{"compound": "diamond cubic elemental silicon", "system": "point defect W_i, charge +1, spin 1/2, about C3v symmetry, nucleus: Si with 4 Si at 2.34 to 2.38 Å and 1 W at 2.50 Å, 2.5 Å from the atom with the most spin", "method": "PBEsol on HSE06 geometries", "remark": "sensitive to the k-mesh; rough, as it's sensitive to the k-mesh; the isotropic part lacks core polarization", "isotropic ²⁹Si hyperfine coupling a [MHz]": 6.13, "axial ²⁹Si hyperfine coupling b (A∥ = a + 2b) [MHz]": -1.03}
{"compound": "alpha-quartz silicon(IV) oxide", "system": "C_O–C_O pair, charge -1, spin 1/2, about C1 symmetry, nucleus: Si with 3 O at 1.63 to 1.66 Å and 1 C at 1.80 Å, 2.83 Å from the atom with the most spin", "method": "HSE06", "remark": "the isotropic part lacks core polarization", "isotropic ²⁹Si hyperfine coupling a [MHz]": 26.2, "axial ²⁹Si hyperfine coupling b (A∥ = a + 2b) [MHz]": -2.72}
{"compound": "β-trisilicon tetranitride", "system": "point defect O_i, charge +1, spin 1/2, about C1 symmetry, nucleus: Si with 1 O at 1.66 Å and 3 N at 1.68 to 1.70 Å, 2.73 Å from the atom with the most spin", "method": "HSE06", "remark": "the isotropic part lacks core polarization", "isotropic ²⁹Si hyperfine coupling a [MHz]": -33.5, "axial ²⁹Si hyperfine coupling b (A∥ = a + 2b) [MHz]": -4.31}
{"compound": "4H-carborundum", "system": "point defect O_C, 4H polytype, charge +1, spin 1/2, on the hexagonal site of C, about Cs symmetry, nucleus: Si with 4 C at 1.87 to 1.89 Å, 2.89 Å from the atom with the most spin, mean of 2 alike", "method": "HSE06", "remark": "the isotropic part lacks core polarization", "isotropic ²⁹Si hyperfine coupling a [MHz]": -39.4, "axial ²⁹Si hyperfine coupling b (A∥ = a + 2b) [MHz]": -2.05}
{"compound": "Si2N2O", "space_group": "Cmc21", "system": "P on Si's site next to interstitial H, charge +1, spin 1/2, about C1 symmetry, nucleus: Si with 1 O at 1.61 Å and 3 N at 1.71 to 1.78 Å, 2.88 Å from the atom with the most spin", "method": "HSE06", "remark": "this charge is never the stable one; the isotropic part lacks core polarization", "isotropic ²⁹Si hyperfine coupling a [MHz]": -1.43, "axial ²⁹Si hyperfine coupling b (A∥ = a + 2b) [MHz]": -0.51}